Computed values

| Crystal | Case | Functional | Remark | Result |
|---|---|---|---|---|
| a C vacancy near the interface of SiO2 on the polar faces of 4H-SiC (model 3) | 3.2 Å into the 4H-SiC from interface 2, the C face, (000-1), of 4H-SiC against SiO2, at a site bonded to 4 Si | HISS | one site in one model; includes a wider rearrangement of the stack; involves a charge that breaks a bond of the interface's own; the same calculation in HSE06 missed its lab check | Et − Ev (+2/0), 4H-SiC 1.45 eV |
| interstitial H atom close to the interface between Al2O3 and 4H-SiC(0001) | 2.5 Å into the 4H-SiC from interface 2, the C face, (000-1), of 4H-SiC against Al2O3, bonded to 1 C + 1 Si at charge +1, bonded to 1 C at charge -1 | HSE06 | one site in one model; a metastable level; this method missed its lab check | Et − Ev (+1/0), 4H-SiC 2.00 eV; energy of the 4H-SiC CBM above the +1/0 transition level 1.14 eV; (+1/0) charge transition level above the VBM of amorphous Al2O3 4.49 eV; energy from the +1/0 transition level up to the amorphous Al2O3 CBM 0.94 eV; Et − Ev (0/-1), 4H-SiC 1.81 eV; energy of the 4H-SiC CBM above the 0/-1 transition level 1.33 eV |